Formula & Symmetry & Theory & Result \\
\hline
Na2Cu2ThS4 & C2/m & r²SCAN & electron effective mass along c 0.51 m_e; electron effective mass m_e* along the b direction 0.76 m_e; m_e* (⊥ bc) 12 m_e \\
TaPd15Sn4 & P4/mmm & r²SCAN & average QTAIM charge of Ta 1.65 e; average QTAIM charge of Pd -0.33 e; average QTAIM charge of Sn 0.84 e \\